Ti6PdCd in Pm-3
functional: PBEsol
min. optical phonon freq. at Γ (imag. as negative): 123.1 cm^-1
dimensionless electron–phonon coupling λel-ph: 0.548
mean free path of electrons at 300 K: 2.216 nm

LiInSi2O6 in C222
functional: HSE06
enthalpy of formation: -2.51 eV atom⁻¹

MoCuAl in Imma
functional: PBEsol
polycrystalline longitudinal sound velocity: 6.704 km/s
speed of sound (shear waves, polycrystal): 3.830 km/s
Debye temperature from elastic constants: 534.9 K

In5Ga2P3Sb4 in R3m
functional: r2SCAN
remark: metallic, and in good metals electrons carry most of the heat; the lattice part leaves out scattering by electrons, so may be too high
min. optical phonon freq. at Γ (imag. as negative): 23.53 cm^-1
directionally averaged lattice thermal conductivity κL at 300 K: 5.513 W/mK
phonon thermal conductivity along the c-axis at 300 K: 4.698 W/mK
κl,avg (300 K, no isotope scattering): 5.533 W/mK

PbZnSeTe in Cc, in the unit cell of CdZnSeTe
functional: r2SCAN
remark: without LO-TO splitting
highest Γ-point phonon frequency: 232 cm^-1

In4N3As in P3m1
functional: r2SCAN
a: 3.691 angstrom
unit-cell parameter c: 12.38 angstrom
calculated density: 6.550 g/cc
average nearest-neighbor distance: 2.221 angstrom

AuInS2 in R-3m
functional: PBEsol
incompressibility: 67 GPa

MnRh in Pm-3m, +1.6% biaxial strain in the (110) plane
functional: HSEsol
min. optical phonon freq. at Γ (imag. as negative): 216.9 cm^-1

CsRbIn2Br6 in Cm
functional: PBEsol
a: 15.63 angstrom
unit-cell parameter b: 9.107 angstrom
unit-cell parameter c: 6.394 angstrom
calculated density: 3.682 g/cc
average nearest-neighbor distance: 2.766 angstrom
angle between the a and c axes of the conventional cell: 113.2 deg

CaLa2Ir in R3m, external pressure of 4 GPa
functional: SOGGA
density of states within about 0.2 eV of the Fermi energy: 1.111 states/eV per atom
mean carrier speed at the Fermi energy: 2.719 10⁵ m/s

CoAlGe in P4/nmm
functional: PET-OMat-S (machine-learned potential)
polycrystalline shear modulus in the Voigt-Reuss-Hill approximation: 61.42 GPa
Young's modulus E in the Hill approximation: 157.4 GPa
elastic constant C11: 190.7 GPa
elastic constant C12: 52.78 GPa
elastic constant C13: 87.87 GPa
elastic constant C33: 273.8 GPa

H4NI phase III
functional: LAK
calculated direct gap Eg,dir: 4.240 eV